DFT results

According to LAK ΔSCF on r²SCAN geometries, a Ga atom (neighbours O at 1.78, 1.84, 1.87 and 1.89 Å; nearest metal In at 2.81 Å) in InGaZnO4 quenched into the amorphous state at 270 K ps⁻¹ (defect-free, melt-quenched sample 1) (remark: not checked against measurements; a learned potential made the glass) has a ΔBE(Ga 2p) relative to the Ga mean in the defect-free film of 0.16 eV.
At the LAK ΔSCF on r²SCAN geometries level, a Ga atom (neighbours O at 1.81, 1.82, 1.83 and 1.93 Å; nearest metal Ga at 3.05 Å; 2.53 Å from the defect) at interstitial H (charge +1; as a hydroxyl; nearest metals Ga at 2.5 Å, In at 2.7 Å, Ga at 2.9 Å, Ga at 3.2 Å and In at 3.2 Å) in non-crystalline In-Ga oxide of metal composition In:Ga = 3:1 (remark: not checked against measurements; a learned potential made the glass; without the cell's charged background, about 0.2 eV higher per unit of positive charge) shows a ΔBE(Ga 2p) relative to the Ga mean in the defect-free film of 0.22 eV.